Crystal & Case & Functional & Remark & E$_{int}$ at R = 2.2 Å [eV] \\
\hline
Sr–Pd pair (neutral atoms, isolated) & lowest electronic state found, relative to the separate atoms & scalar-relativistic PBE0 & not checked against measurements & -1.713 \\